ordered Ta₀.₅Nb₀.₅C (P6̄m2, hexagonal) by vdW-DF-C09 → volume per atom 13.0 Å³/atom